Calculated properties

C4H6N6O3 (space group C2/c) / r²SCAN+rVV10 (remark: doubtful) / hole conductivity effective mass (directional harmonic mean) 5.549 m0
Li2TlGaSe4 (space group Aem2) / OFR2 / hole conductivity effective mass (directional harmonic mean) 0.782 m0
triclinic magnesium pyrovanadate, -1% [010] uniaxial strain / GGA-PBEsol (remark: doubtful) / hole conductivity effective mass (directional harmonic mean) 2.455 m0
SnWO5 (space group C2) / GGA-PBEsol / hole conductivity effective mass (directional harmonic mean) 2.990 m0
Al4B2N4AsP (space group Cm) / r²SCAN / hole conductivity effective mass (directional harmonic mean) 0.403 m0
BeAs2 (space group C2/c), at a pressure of 16 GPa / r²SCAN / hole conductivity effective mass (directional harmonic mean) 0.185 m0
pyrite-type SiN2, under uniaxial strain of +2.4% in the [001] direction, other dimensions fixed / r²SCAN (remark: doubtful) / hole conductivity effective mass (directional harmonic mean) 0.702 m0
strontium stannate (space group Imma), +1.2% [010] uniaxial strain / r²SCAN (remark: doubtful) / hole conductivity effective mass (directional harmonic mean) 1.673 m0